r²SCAN on r²SCAN+rVV10 geometries run on hydroxylated monoclinic ZrO2(-111), with 4.5 bridging OH per nm², surface Zr atom (bonded to 6 O, and to O of the adsorbate; 1.2 Å below the adsorbate-free surface's top heavy atom) beside intact adsorbed AlMe2(OiPr), coverage 0.75 per nm² (remark: a bond of the surface opens) finished: Bader atomic charge q(Zr) in the electronic ground state = 2.69 e, Bader atomic charge q(Zr) in the core-hole final state, hole charge counted = 2.72 e